Calculated properties

compound, case, functional, remark, activation barrier from the adsorbed state [eV], apparent barrier (transition state vs. separated reactants) [eV]
a-HfO2 surface covered with fluorine at 6.7 atoms/nm², "reaction Ru(tmm)(CO)3 → Ru(tmm)(CO)2* + CO (Ru(tmm)(CO)3 = tricarbonyl(trimethylenemethane)ruthenium), 1.19 nm² cell", optB88-vdW//r2SCAN+rVV10, r2SCAN+rVV10 missed its lab check on barriers; one patch of a glass that a learned potential made; the slab has a lower form, 1.65, 0.57